HSE06 gives Ti₈Ge₁₅RuO₄₈ (P1) an E_f of -2.12 eV per atom.